polar orthorhombic (Pca21) Hf0.5Zr0.5O2 with Ba on 6.25% of the cation sites and compensating vacancies on 3.12% of the O sites, (111) film at +2% biaxial strain, one quasi-random Hf15Zr15Ba2O62 cell, uniform polarization reversal with oxygen crossing the cation planes, through Pbcm | PBEsol (remark: the same calculation in r2SCAN+rVV10 missed its lab check; the polar phase is strongly distorted; real films switch at far lower fields) | intrinsic coercive field for forward switching, from the steepest slope of the energy path 14.4 MV/cm | intrinsic switching field from the maximum slope of the energy path, backward 15.3 MV/cm
wurtzite AlN with Zn on 16.7% of the cation sites and Ti on 16.7% of the cation sites, (0001) film at -3% biaxial strain, one quasi-random Al32Zn8Ti8N48 cell, uniform polarization reversal through the layered hexagonal structure | r2SCAN (remark: the same calculation in r2SCAN+rVV10 missed its lab check; real films switch at far lower fields) | intrinsic coercive field for forward switching, from the steepest slope of the energy path 45.4 MV/cm | intrinsic switching field from the maximum slope of the energy path, backward 43.5 MV/cm
magnesium-doped Hf0.5Zr0.5O2 in the polar Pca2_1 phase, Mg on 6.25% of cation sites with compensating V_O on 3.12% of O sites, ε = -2% (biaxial), (001) film, Hf15Zr15Mg2O62 SQS supercell, uniform P reversal, oxygen moving across the cation planes via a Pbcm structure | r2SCAN+rVV10 (remark: this method missed its lab check; real films switch at far lower fields) | intrinsic coercive field for forward switching, from the steepest slope of the energy path 23.4 MV/cm | intrinsic switching field from the maximum slope of the energy path, backward 14.1 MV/cm
lanthanum-doped HfO2 in the polar Pca2_1 phase, La on 6.25% of cation sites with compensating V_O on 1.56% of O sites, ε = -2% (biaxial), (001) film, Hf30La2O63 SQS supercell, uniform P reversal, oxygen moving across the cation planes via a Pbcm structure | r2SCAN (remark: the same calculation in r2SCAN+rVV10 missed its lab check; real films switch at far lower fields) | intrinsic coercive field for forward switching, from the steepest slope of the energy path 19.2 MV/cm | intrinsic switching field from the maximum slope of the energy path, backward 17.2 MV/cm
indium-doped ZrO2 in the polar Pca2_1 phase, In on 6.25% of cation sites with compensating V_O on 1.56% of O sites, uniform switching through the tetragonal structure, (001) film, ε_biax = -2%, one quasirandom Zr30In2O63 cell | LDA (remark: the same calculation in r2SCAN+rVV10 missed its lab check; real films switch at far lower fields) | intrinsic coercive field for forward switching, from the steepest slope of the energy path 9.5 MV/cm | intrinsic switching field from the maximum slope of the energy path, backward 9.2 MV/cm
Ce-doped polar orthorhombic Hf0.5Zr0.5O2 (Pca2₁) with Ce on 12.5% of cation sites, ε = 0% (biaxial), (001) film, Hf14Zr14Ce4O64 SQS supercell, uniform P reversal, oxygen moving across the cation planes via a Pbcm structure | r2SCAN (remark: the same calculation in r2SCAN+rVV10 missed its lab check; real films switch at far lower fields) | intrinsic coercive field for forward switching, from the steepest slope of the energy path 15.4 MV/cm | intrinsic switching field from the maximum slope of the energy path, backward 15.4 MV/cm
erbium-doped Hf0.5Zr0.5O2 in the polar Pca2_1 phase, Er on 6.25% of cation sites with compensating V_O on 1.56% of O sites, (111) film, -2% biaxial strain, Hf15Zr15Er2O63 SQS cell, homogeneous polarization switching with polar and spacer layers interchanged | r2SCAN+rVV10 (remark: this method missed its lab check; real films switch at far lower fields) | intrinsic coercive field for forward switching, from the steepest slope of the energy path 8.5 MV/cm | intrinsic switching field from the maximum slope of the energy path, backward 7.6 MV/cm
strontium-doped Hf0.5Zr0.5O2 in the polar Pca2_1 phase, Sr on 3.12% of cation sites with compensating V_O on 1.56% of O sites, ε = +2% (biaxial), (111) film, Zr16Hf15SrO63 SQS supercell, uniform P reversal, oxygen moving across the cation planes via a Pbcm structure | r2SCAN (remark: the same calculation in r2SCAN+rVV10 missed its lab check; real films switch at far lower fields) | intrinsic coercive field for forward switching, from the steepest slope of the energy path 18.4 MV/cm | intrinsic switching field from the maximum slope of the energy path, backward 16.8 MV/cm
gadolinium-doped HfO2 in the polar Pca2_1 phase, Gd on 6.25% of cation sites with compensating V_O on 1.56% of O sites, uniform switching through the tetragonal structure, (001) film, ε_biax = 0%, one quasirandom Hf30Gd2O63 cell | r2SCAN+rVV10 (remark: this method missed its lab check; real films switch at far lower fields) | intrinsic coercive field for forward switching, from the steepest slope of the energy path 14.8 MV/cm | intrinsic switching field from the maximum slope of the energy path, backward 12.4 MV/cm
Ti-doped polar orthorhombic HfO2 (Pca2₁) with Ti on 12.5% of cation sites, ε = +2% (biaxial), (111) film, Hf28Ti4O64 SQS supercell, uniform P reversal, oxygen moving across the cation planes via a Pbcm structure | LDA (remark: the same calculation in r2SCAN+rVV10 missed its lab check; real films switch at far lower fields) | intrinsic coercive field for forward switching, from the steepest slope of the energy path 16.3 MV/cm | intrinsic switching field from the maximum slope of the energy path, backward 18.1 MV/cm
wurtzite-structure GaN containing 8.33 at.% zinc and 8.33 at.% zirconium relative to total cations, (0001) layer under equibiaxial strain of 0%, one Ga40Zn4Zr4N48 special quasi-random cell, domain-wall-free polarity inversion through the h-BN-like layered structure | PBEsol (remark: the same calculation in r2SCAN+rVV10 missed its lab check; real films switch at far lower fields) | intrinsic coercive field for forward switching, from the steepest slope of the energy path 34.9 MV/cm | intrinsic switching field from the maximum slope of the energy path, backward 34.7 MV/cm
polar orthorhombic (Pca21) Hf0.5Zr0.5O2, (011) film at -1% biaxial strain, one quasi-random Hf16Zr16O64 cell, uniform polarization reversal with oxygen crossing the cation planes, through Pbcm | r2SCAN (remark: the same calculation in r2SCAN+rVV10 missed its lab check; real films switch at far lower fields) | intrinsic coercive field for forward switching, from the steepest slope of the energy path 16.7 MV/cm | intrinsic switching field from the maximum slope of the energy path, backward 16.8 MV/cm